Calculations on an O atom (in CO; bonded to C) of the adsorbed product of the step Ru(dmbd)(CO)3 → Ru(dmbd)(CO)2* + CO* (dmbd = 2,3-dimethylbutadiene) on pristine aluminum (111) substrate (surface coverage 0.91 nm⁻²) with RPBE ΔSCF on r²SCAN+rVV10 geometries (remark: its lab check passed, but had no case like this; the product may have lower forms) yield an O 1s BE (vs. E_F, one-point calibration to experiment) of 532.51 eV.

With a collision-limit estimate on ωB97M-V//PBE0-D3(BJ), we obtain for the gas-phase reaction Rh(iPr-amd)(cod) → Rh(cod) + iPr-amd (cod: 1,5-cyclooctadiene, iPr-amd: N,N'-diisopropylacetamidinato) (remark: not checked against measurements) an upper-limit estimate of log10(k_∞ / s⁻¹) at T = 200 °C of -20.1, an upper-limit estimate of log10(k_∞ / s⁻¹) at T = 300 °C of -12.8 and an upper-limit estimate of log10(k_∞ / s⁻¹) at T = 400 °C of -7.6.

With r²SCAN with HSE06 band edges, we obtain for Fe on Ti's site in tetragonal PbTiO3 in P4mm (remark: such peaks were too low in GaN; this method missed its lab check on levels) a photoluminescence peak energy for radiative recombination of a valence-band hole with the defect in charge state -2 of 2.03 eV.

With rev-vdW-DF2, we obtain for the reaction CH3C(C)C(C)CH3* → 2 CH3CC* on Ru/Si-terminated CsCl-type RuSi(110) a C–C distance at the transition state (breaking bond) of 2.36 Å, a magnitude of the imaginary frequency at the transition state in the rigid-slab approximation of 423 cm⁻¹, a Q_ads^TS (Bader, net) of -1.89 e and a ZPE(TS) − ZPE(reactant state) of -0.13 eV.

Calculations on a freestanding Hf0.5Zr0.5O2 membrane with (100) faces and 8 cation layers, derived from the tetragonal P42/nmc polymorph (indexing cell: 3.6 × 3.6 × 5.2 Å, cation order: alternating Hf/Zr planes, H2O coverage: 1 per 37 Å² cell on each face) with r²SCAN on r²SCAN+rVV10 geometries (remark: not checked against measurements; it may have no barrier to the lower form; only metastable) yield a relative energy ΔE taking the bulk m-phase (P21/c) and isolated H2O at 0 K as zero of 315.3 meV per cation.

Calculations on the etch step (*Si)2(*SiH)SiF + HF(g) + H2O(g) → (*Si)(*SiH)SiF2 + *SiH + H2O(g) (HF breaking the Si-Si back bond, with H2O as the proton's relay; biaxially strained by -2%) on Si(100)-(2×1):H with one H per dimer atom (simulation cell of 1.14 nm²) with HSE06-D3(BJ)//r²SCAN+rVV10 (remark: its k-points omit Γ, so the gap may be too wide) yield a calculated thin-slab energy gap before the reaction step, taking surface states into account of 2.07 eV, an energy of the highest occupied state of the initial slab, referenced to vacuum of -5.50 eV, a vacuum-aligned LUMO level of the starting slab of -3.43 eV, a calculated post-step slab gap (thin slab, incl. surface states, free of gaseous products) of 2.11 eV, a slab HOMO energy vs. vacuum after reaction, with any gas-phase product removed of -5.68 eV and a bottom of the slab's unoccupied states relative to vacuum at the end of the step, with any evolved gas removed of -3.57 eV.

Calculations on vacancy-mediated Ta diffusion on the Zr sublattice in rock-salt zirconium(III) nitride (path: the lowest for long-range travel) with DFT-PBEsol (remark: a rival form or path lies close; not checked against measurements) yield a migration barrier at a hydrostatic volumetric strain of -1.5% of 4.765 eV, a migration barrier at a hydrostatic volumetric strain of +1.5% of 4.325 eV, a diffusion barrier with -2% equibiaxial strain applied in the (001) plane (most favourable orientation) of 4.785 eV, a diffusion barrier with +2% equibiaxial strain applied in the (001) plane (most favourable orientation) of 3.811 eV, a lowest migration barrier over all orientations with uniaxial stress along [100] giving -1% strain of 4.516 eV and a lowest migration barrier over all orientations with uniaxial stress along [100] giving +1% strain of 4.388 eV.

Calculations on the ligand transfer F* + HI → I* + HF, which hands I to a top Ga atom (originally bonded to 3 F and 2 O) on fluorine-passivated β-Ga2O3(010) with 11.6 fluorine atoms per nm² (surface area of 1.37 nm² per cell) with HSE06-D3(BJ)//r²SCAN+rVV10 (remark: r2SCAN+rVV10 missed its lab check on barriers; a higher saddle may lie on the way; the ligand ends on another atom; the saddle covers only a later part of the step; the saddle may be that of another motion; the surface is metastable, as it has a lower form) yield an overall barrier height with desorption, max(E_j − E_i) for state j after state i of 0.59 eV.

With ωB97M-V/C-PCM//B3LYP-D4 with no outer waters, we obtain for the aqueous complexation reaction [Zr(OH)2(H2O)6]2+ + H3PO4 = [Zr(H2PO4)(OH)(H2O)6]2+ + H2O (ligand, in any protonation state: phosphate) (remark: not checked against measurements, and ωB97M-V/SMD's mean absolute error on binding constants is 8.1 log units) a decimal logarithm of the equilibrium constant K at 25 °C of 4.1.

With RPBE//rev-vdW-DF2, we obtain for SiCl2N(C(CH3)(NCH(CH3)2))(CH(CH3)2) adsorbed on Co/Si-terminated CoSi2(110) (remark: the same calculation in rev-vdW-DF2 missed its lab check) a formation energy relative to CH4(g), NH3(g), SiH4(g), HCl(g) and H2(g) of 7.55 eV.

With HSE06-D3(BJ)//r²SCAN+rVV10, we obtain for the reaction Al* + 3 F* + 3 HCOOH(g) → Al vacancy + Al(HCOO)3(g) + 3 HF(g) at a top Al atom (originally bonded to 3 O and 3 F) on fluorinated α-Al2O3(0001) with 15.3 F/nm² (surface area of 1.37 nm² per cell) (remark: r2SCAN+rVV10 missed its lab check on which materials etch) an energy of the overall reaction per atom removed of 4.45 eV.

With optB88-vdW//rev-vdW-DF2, we obtain for the dissociation of adsorbed AlH2F into adsorbed AlH2 and F on the Al/Ir-terminated IrAl(110) surface (remark: this method puts whole depositions too far uphill; a bond is so stretched that an adsorbate may be little more than its pieces) a ΔE_rxn (species adsorbed separately) of 1.24 eV.

With optB88-vdW//rev-vdW-DF2, we obtain for the surface reaction CH2C(O)CHCC(C)CC* + O* ⟶ CHC(O)CHCC(C)CC* + OH* on the Ru(10-11) slab (remark: the same calculation in rev-vdW-DF2 missed its lab check) an energy barrier measured from the isolated adsorbed reactants of 1.25 eV.

With HSE06 (relaxed in HSE06) + transition-state theory with r²SCAN prefactors, we obtain for oxygen vacancy in amorphous In–Ga–Zn–O (In:Ga:Zn = 4:2:3) (168-atom cell, configuration 2) (remark: a learned potential made the glass; not checked against measurements) a log10 of the defect diffusivity in cm²/s, charge +2, 100 °C of -16.9, a log10 of the defect diffusivity in cm²/s, charge +2, 200 °C of -13.6, a log10 of the defect diffusivity in cm²/s, charge +2, 300 °C of -11.4 and a log10 of the defect diffusivity in cm²/s, charge +2, 400 °C of -9.8.

With r²SCAN+rVV10, we obtain for an Re adatom on suspended graphene with a double vacancy in which 4 of the edge carbons are substituted by N (remark: not checked against measurements; leaving the opening costs more) an activation energy for penetration of the sheet from the site where it lands of 0.05 eV.

With DFT-r2SCAN, we obtain for an O atom (bonded to 2 Ga and 1 Zn; 2.73 Å from the defect) at an O vacancy holding one H (charge +1; as H on metal; the missing O was bonded to 3 Ga; nearest metals Ga at 1.9 Å, Ga at 2.4 Å, Ga at 2.6 Å, Ga at 3.0 Å and Zn at 3.3 Å) in amorphous GaZnO_x (Ga/Zn = 2/1) (remark: such values missed their lab check; a learned potential made the glass; includes a lasting rearrangement of the glass) a ¹⁷O QCC (C_Q) of 5.63 MHz and a η (EFG) of 0.88.